compound	symmetry	case	theory	result
ordered Mg₀.₅Hg₀.₅S	R3̄m, rhombohedral	-	r²SCAN	computed band-gap energy 1.9 eV
Sr3WO6	R-3	-	r2SCAN shifted to the HSE06 gap	lowest photon energy with direct absorption coefficient α_dir ≥ 1 μm⁻¹ 4.95 eV; computed absorption threshold measured from the band-gap energy 0.20 eV; lowest photon energy with direct absorption coefficient α_dir ≥ 10 μm⁻¹ 5.30 eV; direct absorption coefficient at 589 nm 0.00 per μm; maximum theoretical PV efficiency for a 0.5-micrometer-thick absorber (direct absorption only) 0.0 %
CaHfTiIr₂	I4̄m2, tetragonal	Ir-193 Moessbauer spectrometry	r²SCAN	Ir isomer shift δ (vs. Ir metal) 2.81 mm/s
HfZr₂Ni₂Pd₂P₄	Pm, monoclinic	-	r²SCAN	CIE L* 75; a* 1; CIELAB yellow-blue coordinate b* 3; CIELAB chroma C* 3
TiNbSn₂Sb₂	P4mm, tetragonal	-	r²SCAN	optical reflectivity R at 450 nm 55 %; optical reflectivity R at 550 nm 51 %; optical reflectivity R at 633 nm 51 %; optical reflectivity R at 650 nm 51 %
Ta₆O₁₃	C2/m, monoclinic	-	r²SCAN	average Bader charge of Ta 2.73 e; average Bader charge of O -1.26 e
HoHP₄O₁₂	P2₁/c, monoclinic	-	r²SCAN	bulk-to-shear modulus ratio 1.23; longitudinal acoustic velocity 4.80 km/s; transverse sound velocity 3.00 km/s; average sound velocity 3.30 km/s; Debye temperature θ_D 421 K; minimum phonon thermal conductivity 1.1 W m⁻¹ K⁻¹
C₁₀H₈CaO₁₁Zn	P2/c, monoclinic	-	r2SCAN+rVV10	computed direct gap E_g^dir 3.13 eV
Tl₂CuAuCl₆	I4/mmm, tetragonal	-	r2SCAN+rVV10	shortest Cu–Cl bond length 2.20 Å; shortest Au–Cl bond length 2.36 Å; shortest Tl–Cl bond length 3.48 Å
MgB₂H₆	P1, triclinic	-	r2SCAN shifted to the HSE06 gap	lowest photon energy with direct absorption coefficient α_dir ≥ 1 μm⁻¹ 6.59 eV; computed absorption threshold measured from the band-gap energy 0.04 eV; lowest photon energy with direct absorption coefficient α_dir ≥ 10 μm⁻¹ 6.66 eV; direct absorption coefficient at 589 nm 0.00 per μm; maximum theoretical PV efficiency for a 0.5-micrometer-thick absorber (direct absorption only) 0.0 %
Ag4Zn	R-3m	-	r²SCAN	hyperbolic window width 0.00 eV; avg. Im ε_inter for λ from 800 to 2500 nm 20
K3NaPa2Te6	C2/m	-	r2SCAN+rVV10	computed direct gap E_g^dir 0.92 eV
Fe2Ni7	P-62m	-	r²SCAN	compression modulus 208 GPa
Tb2Al	Pnma	-	r²SCAN	intraband plasma frequency 2.36 eV; √⟨v_F²⟩ 2.74 ×10⁵ m/s; product of resistivity and mean free path 25.1 ×10⁻¹⁶ Ω m²; smallest principal plasma frequency 2.05 eV; maximum plasma energy ħω_p 2.73 eV; resistivity × MFP along the best axis 20.0 ×10⁻¹⁶ Ω m²
BaHf₄Se₈	R3̄m, rhombohedral	-	r2SCAN+rVV10	mean Bader basin volume V_Bader of Ba 29.7 Å³; mean Bader basin volume V_Bader of Hf 13.5 Å³; mean Bader basin volume V_Bader of Se 34.4 Å³
SrMg₃₀NiO₃₂	P4/mmm, tetragonal	-	r2SCAN+U	Sr-site V_zz 1.37 ×10²¹ V/m²; η_Q(Sr) 0.00; Sr quadrupolar coupling magnitude 10.1 MHz; maximum strontium nuclear quadrupole resonance (NQR) frequency 1.69 MHz; Ni-site V_zz -10.3 ×10²¹ V/m²; η_Q(Ni) 0.00